an unsupported 7-cation-layer (101) slab cleaved from ferroelectric o-Hf$_{0.5}$Zr$_{0.5}$O$_{2}$ (Pca21) (clean slab, c as the polar axis, Hf layers alternating with Zr layers) was studied in r2SCAN on r2SCAN+rVV10 geometries (remark: not checked against measurements), where its E(parent bulk) − E(monoclinic P21/c bulk) equals 54.6 meV per cation and its vacuum level (VL) offset of the +P face with respect to the −P face equals -1.92 eV. Within one-shot HSE06 on r2SCAN+rVV10 orbitals and geometries, an unsupported 6-cation-layer (001) slab cleaved from ferroelectric o-HfO$_{2}$ (Pca21) (1 NH$_{3}$ added per 26 Å² cell on each of the two surfaces, polar c axis, (+) and (−) faces those of the as-cut slab) (remark: not checked against measurements) is found to have an E(parent bulk) − E(monoclinic P21/c bulk) of 71.9 meV per cation. a T-phase (P42/nmc) ZrO$_{2}$ (110) film with 6 layers of metal ions and vacuum on both sides (reference cell for hkl: 3.6 × 3.6 × 5.2 Å, O → NH substitutions per face: 1 per 26 Å²) was studied in HSE06 on r2SCAN+rVV10 geometries (remark: not checked against measurements), where its E(parent bulk) − E(monoclinic P21/c bulk) equals 95.3 meV per cation.